Computed values

A surface Ge atom (bonded to H and 3 Ge; 0.4 Å below the adsorbate-free surface's top heavy atom) beside reacted trisilylamine (split into H8NSi3 (on Ge) and H (on Ge)) on pristine p(2×2)-reconstructed Ge(100) with buckled dimers (surface concentration Γ = 0.78 nm⁻²) was studied in PBEsol ΔSCF on r2SCAN+rVV10 geometries (remark: its lab check passed, but had no case like this; a 3p hole stands in for the 3d one; other products may be lower), where its Ge 3d5/2 binding energy (referenced to the vacuum level of the adsorbate-free surface, calibrated to one measured line) equals 33.86 eV and its Ge 3d5/2 core-level shift with respect to the substrate line equals 0.04 eV.